{"formula": "hydroxylated monoclinic ZrO2(-111), with 4.5 bridging OH per nm²", "case": "Si atom (bonded to O and 3 C) of intact adsorbed SiMe3(OEt), coverage 0.75 per nm²", "xc": "r²SCAN on r²SCAN+rVV10 geometries", "remark": "a bond of the surface opens", "atoms-in-molecules (AIM) charge on Si in the ground state [e]": 2.89, "Bader charge on core-ionised Si, counting the hole's positive charge [e]": 2.13, "gain in QTAIM electron population of the adsorbate due to the core hole (exaggerates the charge transfer)": 0.11}
{"formula": "reaction Al(C2H5)3* → Al(C2H5)2* + C2H5* on the Al/Co termination of CoAl(110) precovered by CH2CHCH2 at 2.2 per nm²", "case": "slab area 0.91 × 10⁻¹⁴ cm² per cell", "xc": "r²SCAN+rVV10//rev-vdW-DF2", "remark": "the same calculation in rev-vdW-DF2 missed its lab check on clean surfaces' barriers; no saddle, as the path falls straight to the products; the slab's lower magnetic state isn't used; the top lies below the separated reactants or products", "E_max of the proposed path vs. gas-phase reactant [eV]": -1.31}
{"formula": "m-hafnium(IV) oxide", "case": "complex formed by a S-for-O substitution and a W-for-Hf substitution (S_O–W_Hf), charge 0, spin 1, on the O site with 3 Hf at a mean 2.08 Å, about C1 symmetry, nucleus: Hf with 6 O at 2.03 to 2.34 Å and 1 S at 2.39 Å, 4.4 Å from the atom with the most spin", "xc": "hybrid DFT (HSE06)", "spin density integrated over the atom's Voronoi cell [electrons]": 0.018, "Ns↑ − Ns↓ in the atom's PAW sphere [electrons]": 0.001, "local p-channel spin population (PAW-sphere projection) [electrons]": 0.001, "atomic d spin population ρd (PAW sphere) [electrons]": 0.013}
{"formula": "zinc blende boron nitride", "case": "N self-interstitial (N_i), total spin moment of 1 μB in the 0 charge state and 0 μB in the -1 charge state", "xc": "HISS", "remark": "such barriers missed their lab check, and real ones can be far lower", "classical electron trapping barrier from configuration-coordinate potential energy curves, defect charge 0 before capture [eV]": 1.53, "electron capture barrier from Marcus theory (initial charge state 0) [eV]": 1.72}
{"formula": "amorphous In-Ga-O with In:Ga = 3:1", "case": "O atom (bonded to 3 In; 3.83 Å from the defect) at an O vacancy holding one H (charge +1; as H on metal; the missing O was bonded to 3 In and 1 Ga; nearest metals In at 2.0 Å, In at 2.1 Å, Ga at 2.1 Å, In at 2.7 Å and Ga at 3.7 Å)", "xc": "DFT (r2SCAN)", "remark": "such values missed their lab check; a learned potential made the glass", "¹⁷O C_Q [MHz]": 4.89, "asymmetry ηQ of the quadrupole coupling tensor": 0.39}
{"formula": "α-quartz SiO2(10-10) with 7.6 vicinal silanols per nm²", "case": "etch step (*O)3Si(OH) + H2O(g) → (*O)2Si(OH)2 + *OH (H2O breaking the Si-O back bond, with a neighbouring group of the surface as the proton's relay), 1.31 nm² cell", "xc": "r²SCAN+rVV10", "energy of the highest occupied state of the initial slab, referenced to vacuum [eV]": -8.50, "E_LUMO (slab, before reaction, vs. vacuum) [eV]": -2.06, "change in the slab's outward dipole per simulation cell from the unreacted surface to the products before desorption [e Å]": 0.37}
{"formula": "reactant complex of the gas-phase ligand exchange Ni(acac)2 + Al(CH3)2Cl → Ni(acac)Cl + Al(acac)(CH3)2", "case": "triplet; acac: acetylacetonate", "xc": "ωB97X-D3(BJ)", "length of the Ni–O bond that is cleaved in the reaction [Å]": 2.00, "Ni-O Mayer bond order (bond broken by the reaction)": 0.73, "length of the Al–Cl bond that is cleaved in the reaction [Å]": 2.15, "Al-Cl Mayer bond order (bond broken by the reaction)": 1.06, "Ni-Cl bond distance (bond that forms during the reaction) [Å]": 4.45, "MBO(Ni–Cl) for the bond formed during the reaction": 0.00}
{"formula": "one additional O atom incorporated in an amorphous Ti35Si22N43 matrix", "case": "without quantum tunnelling, averaged across cells", "xc": "r²SCAN + harmonic transition-state theory", "remark": "not checked against measurements; mostly host atoms move at a saddle, so the prefactor is poor; a most stable site has a host atom moved to another place, and a lower one may have been missed; a site's energy may be too low, if the glass itself settled; a cell of the glass isn't fully settled; the settled glass's own saddles weren't calculated, which makes the barrier unsure; for H in metallic glasses such barriers are mostly above the measured ones; a learned potential made the glass; may be off by several orders of magnitude", "common logarithm of the diffusion coefficient D (m² s⁻¹) at 25 °C": -47.3, "common logarithm of the diffusion coefficient D (m² s⁻¹) at 100 °C": -39.2, "common logarithm of the diffusion coefficient D (m² s⁻¹) at 400 °C": -24.6}